RbKBr2 [Fm-3m], on the lattice of RbKCl2 / HSE06 hybrid DFT / mean distance to the nearest neighbour 3.374 Å / mean distance from the Br site to its 8 nearest neighbours 3.374 Å
Sr₃BrCl₅ [Amm2] / r2SCAN meta-GGA / density 3.516 g/cm³ / mean distance to the nearest neighbour 2.985 Å / lattice constant a 4.529 Å / lattice constant b 12.97 Å / lattice constant c 8.361 Å / mean distance from the Sr site to its 9 nearest neighbours 3.179 Å
Hg₄O₂TeS [Cm] / HSE06 hybrid DFT / density of states within about 0.4 eV of the Fermi level 0.080 states/eV per atom
chalcopyrite ZnGeP₂ [I4̄2d] / HSE06 hybrid DFT / calculated band gap 1.96 eV [experimental value: band gap = 2.2 eV (chalcopyrite, 0 K, direct)]
ThOHBr [R3̄m] / rVV10 (remark: without LO-TO splitting) / highest zone-center phonon frequency 1252 cm⁻¹
Rh₃Ni₃Sc₂B₄ [Cmmm] / HSE06 hybrid DFT / transverse speed of sound in a polycrystal 4.121 km/s / elastic Debye temperature 605.7 K
Pb2CaMoO6 [C2/m], on the lattice of Ba2CaMoO6 / HSE06 hybrid DFT / calculated band gap 2.29 eV
AlGaIn₄P₂As₄ [P1] / HSE06 hybrid DFT / formation energy -0.40 eV per atom
Cu₂MoWTa₄ [Amm2] / AM05 / calculated band gap 0.00 eV
TiSi₂C₃ [Imm2] / DFT-LDA (remark: doubtful) / hole mass (harmonic mean over directions) 1.412 m_e
MgCdZn2S4 [P-42m], +2% biaxial strain in the (001) plane, other dimensions held / DFT (PBEsol) / energy relative to the unstrained cell 7.293 meV/atom / mean in-plane stress, positive in tension 2.631 GPa
Nb₂Sr₂O₇ [C2/m] / DFT (PBEsol) / bulk modulus 84 GPa
Pd₄Ge [Cmmm] / DFT (PBEsol) / elastic Debye temperature 303.9 K
K3Ta2SbO9 [P-3m1] / HSE06 hybrid DFT / calculated band gap 4.59 eV
InGa2Al3Sb6 [P3m1] / r2SCAN meta-GGA (remark: without LO-TO splitting) / highest zone-center phonon frequency 328 cm⁻¹
InKTe₂ [I4̄m2] / PET-OMat-S+D3(BJ) (machine-learned potential) / formation energy -0.64 eV per atom
Ir₈Mn [I4/mmm] / DFT (PBEsol) / volume 13.8 Å³ per atom
Ga₂CuHf [P4/mmm] / DFT (PBEsol) / lowest optical phonon at the zone centre (negative if imaginary) 96.40 cm⁻¹ / resistivity from phonons at 300 K (in the basal plane) 16.25 μΩ cm / resistivity from phonons at 300 K (along c) 12.21 μΩ cm / electron-phonon coupling constant λ 0.319 / electrons' mean free path at 300 K 10.59 nm
SnCaBa₂Te₄ [P2/m] / SevenNet-l3i5 (machine-learned potential) / formation energy -1.38 eV per atom
Bi₂Ti₄Sb₅As [Amm2], biaxially strained by -2.4% in the (010) plane / DFT-LDA / volume 20.1 Å³ per atom
Bi2Ga2AlSb5 [R3m] / PET-OMAD-S (machine-learned potential) / volume 33.5 Å³ per atom
HfGe₂TiO₈ [Cmm2] / DFT-LDA / volume 10.2 Å³ per atom
MgCu2SiTe4 [I-42m] / PBE0 / calculated smallest direct gap 2.292 eV
Si3CSn2 [Imm2], -1.5% biaxial strain in the (100) plane / HSE06 hybrid DFT / density of states within about 0.2 eV of the Fermi level 0.047 states/eV per atom / energy relative to the unstrained cell 5.998 meV/atom / mean in-plane stress, positive in tension -3.210 GPa
ZrMoW2N2 [Amm2] / optB86b-vdW / volume 13.2 Å³ per atom
AlCr₂Mo [Fm3̄m] / DFT (PBEsol) / volume 13.3 Å³ per atom
Cd₂PbS₃ [Imm2], +4.5% uniaxial deformation along [001] / MACE-MPA-0 (machine-learned potential) / volume 29.4 Å³ per atom
Mg₂GeO₄ [Imma] / r2SCAN meta-GGA (remark: doubtful) / hole mass (harmonic mean over directions) 3.168 m_e
Al₄Sr₆As₅P₃ [P1] / r2SCAN meta-GGA / formation energy -1.19 eV per atom
InAuZr [P6₃mc] / SevenNet-l3i5 (machine-learned potential) / shear modulus (Hill average) 22.87 GPa / Young's modulus (Hill average) 62.61 GPa / elastic constant C11 150.4 GPa / elastic constant C12 104.5 GPa / elastic constant C13 70.81 GPa / elastic constant C33 64.37 GPa
Al₃GaP₃Sb [Cm] / HSE06 hybrid DFT / lowest optical phonon at the zone centre (negative if imaginary) 66.37 cm⁻¹
Pb₂MgSSe₂ [P3̄m1] / r2SCAN meta-GGA / mean electron effective mass 0.27 electron masses